Calculated properties

crystal & symmetry & case & theory & result & experimental value \\
\hline
Zn2Ge3O8 & P4332 & - & r2SCANh, of the electrons alone, at long wavelengths & double refraction 0.000; refractive index (RI) 1.874 & - \\
Sr5P8 & C2/m, monoclinic & - & r2SCAN+rVV10 & lattice thermal conductivity κa at room temperature from r2SCAN BTE calculations 3.06 W/mK; lattice thermal conductivity along the b axis at room temperature (BTE, r2SCAN) 3.09 W/mK; r2SCAN BTE lattice thermal conductivity along c at room temperature 3.34 W/mK; phonon mean free path at 50% cumulative lattice thermal conductivity at room temperature (BTE, r2SCAN) 34.1 nm; average lattice thermal conductivity κL at room temperature without isotope scattering (Boltzmann transport equation, r2SCAN) 3.19 W/mK; four-phonon contribution to the total scattering rate of heat-carrying phonons at room temperature (BTE, r2SCAN) 8.2 % & - \\
ZrS2 & P-3m1 & temperature: 300 & Boltzmann equation in PET-MAD, on a structure that the potential relaxed and DFT didn't & MLIP-BTE ⟨κ_lat⟩ at room temperature 9.80 W/mK; average lattice thermal conductivity without isotope scattering at room temperature from the Boltzmann transport equation with a machine-learned interatomic potential 9.96 W/mK; mode-averaged relative phonon linewidth ⟨Γ/ω⟩ (MLFF + BTE, 300 K) 3.56 %; relative coherence contribution to the lattice thermal conductivity at room temperature (BTE, machine-learned potential) 0.96 %; four-phonon scattering fraction for heat-carrying phonons at room temperature (BTE, MLIP) 10.0 %; MFP below which phonons contribute 50% of κ_lat at room temperature (ML potential, BTE) 46.4 nm & thermal conductivity 2.22 W/(m K) \\
Al2CuMn & I4/mmm, tetragonal & - & DFT (r2SCAN) & E_form -0.2 eV/atom & - \\
Ga4CdP4S & R3m, rhombohedral & - & hybrid DFT (HSE06) & calculated band gap 2.4 eV & - \\
lithium borocarbide (LiBC) & I4/mcm, tetragonal & - & Meep, on r2SCAN with the gap of HSE06 & extinction ratio of the wire-grid polariser at a wavelength of 248 nm 5.2 dB; transmittance of the wire-grid polariser at a wavelength of 248 nm 47 % & - \\
AlCaGeH & P63mc, hexagonal & - & hybrid DFT (HSE06) & calculated min. direct gap 1.86 eV & - \\
BiTl2SbTe4 & P2/m, monoclinic & - & Boltzmann equation in r2SCAN+rVV10 & relative coherence contribution to the lattice thermal conductivity at room temperature (BTE, r2SCAN) 19.00 %; κL,max/κL,min at room temperature (r2SCAN, BTE) 1.42; lowest directional κL at room temperature (r2SCAN, phonon BTE) 0.82 W/mK; mean relative spectral width of the phonon modes at room temperature from Boltzmann transport theory at the r²SCAN level 5.60 %; average lattice thermal conductivity at room temperature from the Boltzmann transport equation with r2SCAN 1.04 W/mK & - \\